Computed values

1. SnGe$_{3}$Si$_{8}$ [P3m1, trigonal]: PBE lattice constant a 3.986 Å, lattice constant c 19.58 Å
2. Ta3W4Mo [Pmm2]: PBE density of states within about 0.4 eV of the Fermi level 0.766 states/eV per atom
3. In$_{2}$MnFeO$_{6}$ [P$\bar{6}$m2, hexagonal], Cl$_\text{O}$ center (next to 1 Fe and 3 In), Cl doping level: 4.17%: HSEsol (remark: not the ground state) net spin moment of the cell 34.95 μB, largest spin moment on one atom 3.862 μB
4. ordered FeSn$_{0.5}$Si$_{0.5}$ [P$\bar{6}$m2, hexagonal]: LAK net moment 1.10 μB per atom